Computed values

a single Mn adatom at an A step (with a square microfacet) of Cu(111)
functional: transition-state theory on RPBE with r²SCAN+rVV10's prefactor
remark: the same calculation in r2SCAN+rVV10 missed its lab check on barriers
hop frequency per pathway along the bottom of the step at 25 °C: 2.8e+08 s⁻¹
hop frequency per pathway along the bottom of the step at 100 °C: 1.8e+09 s⁻¹
hop frequency per pathway along the bottom of the step at 250 °C: 1.6e+10 s⁻¹
hop frequency per pathway along the bottom of the step at 400 °C: 5.1e+10 s⁻¹